DFT results

zinc-blende indium(III) phosphide, -0.75% strain applied along the [110] axis | optB88-vdW | lowest q = 0 optical phonon frequency ν_opt (minus sign if imaginary): 286.6 cm-1
tetragonal RbZn4As3 [#123], +1.5% biaxial strain in (001), no Poisson relaxation | PBE | lowest q = 0 optical phonon frequency ν_opt (minus sign if imaginary): 29.75 cm-1